DFT results

Q: What does HSE06 on r2SCAN geometries give for a Ga atom (with a share of the trapped electrons; neighbours O at 1.90, 1.93 and 1.97 Å; nearest metal Zn at 2.41 Å; 2.93 Å from the defect) at an O vacancy holding one H (charge -1; as H on metal; the missing O was bonded to 1 Ga and 2 Zn; nearest metals Zn at 1.8 Å, Zn at 2.1 Å, Zn at 2.7 Å, Zn at 2.7 Å and Ga at 2.9 Å) in amorphous ternary oxide containing gallium and zinc in a mole ratio of 1 to 5 (remark: such values missed their lab check; a learned potential made the glass; metals trap two of the electrons, and in HSE06 such forms are almost never as stable as charge +1)?
A: The C_Q(⁷¹Ga) is 36.9 MHz and the quadrupole asymmetry parameter η is 0.52.

Q: What does r2SCAN with semicore states give for a Ga atom (bonded to 4 O at 1.82 to 1.85 Å) in low-density a-InGaZnO4 (ρ = 5.24 g/cm³) (pristine structure from quench run 7) (remark: such values missed their lab check; a learned potential made the glass; the sign means little, as η is near 1)?
A: The C_Q(⁷¹Ga) is -10.4 MHz.

Task: estimate the LAK on r2SCAN geometries result for a Ga atom (bonded to 4 O; 2.41 Å from the defect) at an O vacancy holding one H (charge +1; as H on metal; the missing O was bonded to 3 Ga; nearest metals Ga at 1.9 Å, Ga at 2.4 Å, Ga at 2.6 Å, Ga at 3.0 Å and Zn at 3.3 Å) in amorphous ternary oxide containing gallium and zinc in a mole ratio of 2 to 1 (remark: such values missed their lab check; a learned potential made the glass; includes a lasting rearrangement of the glass).
Answer: C_Q(⁷¹Ga) 28.0 MHz

Q: What does LAK on r2SCAN geometries give for a Ga atom (bonded to 5 O at 1.90 to 2.16 Å) in amorphous phase of In-Ga-Zn-O with 3:1:2 cation stoichiometry (pristine structure from quench run 2) (remark: such values missed their lab check; a learned potential made the glass)?
A: The C_Q(⁷¹Ga) is -13.6 MHz.